r2SCAN run on NaAlO₂ (sodium aluminate) (P4₁2₁2) finished: volume = 12.4 Å³ per atom
HSE06+D3(BJ) run on O4 Se1 Te1 (Pmc2₁) finished: formation energy = -0.80 eV per atom
PBEsol run on Al1 Ga2 Ge1 (P4/mmm) (remark: doubtful) finished: mean Fermi velocity = 11.42 10⁵ m/s
PBEsol run on Ca1 Cu4 La1 (Imm2) finished: formation energy = -0.13 eV per atom
PET-OMAD-S (machine-learned potential) run on Rh1 W1 (Pmma) finished: volume = 14.4 Å³ per atom
MS-PBEl run on B1 P1 Si2 (I4̄2d) finished: formation energy = -0.18 eV per atom
PBEsol run on ordered RhCo₂Al₀.₅Ga₂.₅ (I4/mmm) (remark: without LO-TO splitting) finished: highest zone-center phonon frequency = 346 cm⁻¹
r2SCAN run on Cl1 Cs1 F2 (C2/m) finished: static dielectric constant = 5.3